Within r2SCAN on r2SCAN+rVV10 geometries, an M-phase (P21/c) Hf0.5Zr0.5O2 (-111) film with 6 layers of metal ions and vacuum on both sides (Hf and Zr in alternate planes, bare, doped with 2 Nd for Hf and 1 O vacancy per 44 Å² cell, dopants in the second cation layer) (remark: not checked against measurements; includes a move of the O vacancy to the surface) is found to have a solution energy of Nd taking up hexagonal Nd2O3 and giving off monoclinic HfO2 of 0.446 eV per Nd and a doping-induced shift of the dopant-side vacuum level relative to the far-side vacuum level of -0.15 eV. a free-standing (-111) film of 6 cation layers cut from monoclinic (P21/c) ZrO2 (bare, doped with 2 Nd for Zr and 1 O vacancy per 44 Å² cell, dopants in the middle layers) was studied in LDA on r2SCAN+rVV10 geometries (remark: not checked against measurements), where its solution energy of Nd taking up hexagonal Nd2O3 and giving off monoclinic ZrO2 equals 0.646 eV per Nd and its absolute difference in vacuum-level step between the doped and undoped films equals 0.26 eV. Within LDA on r2SCAN+rVV10 geometries, an M-phase (P21/c) HfO2 (001) film with 6 layers of metal ions and vacuum on both sides (2×1 cell, bare, doped with 2 Nd for Hf and 1 O vacancy per 53 Å² cell, dopants in the second cation layer) (remark: not checked against measurements) is found to have a solution energy of Nd taking up hexagonal Nd2O3 and giving off monoclinic HfO2 of 0.542 eV per Nd and a doping-induced shift of the dopant-side vacuum level relative to the far-side vacuum level of -0.95 eV. Within one-shot HSE06 on r2SCAN+rVV10 orbitals and geometries, a free-standing (110) film of 6 cation layers cut from rutile (P42/mnm) TiO2 (2×1 cell, bare, doped with 2 Nd for Ti and 1 O vacancy per 38 Å² cell, dopants in the second cation layer) (remark: not checked against measurements) is found to have a solution energy (taking up hexagonal Nd2O3 and giving off rutile TiO2) of 0.483 eV per Nd.